DFT results

Compound & Symmetry & Functional & Calculated layer band gap [eV] \\
\hline
ScAlSe3 & Ama2 & HSE & 2.42 \\